According to DFT (r2SCAN), ordered MgSe$_{0.25}$S$_{0.25}$Te$_{0.5}$ (I$\bar{4}$, no. 82) has a transverse speed of sound in a polycrystal of 2.213 km/s and an elastic Debye temperature of 241.8 K.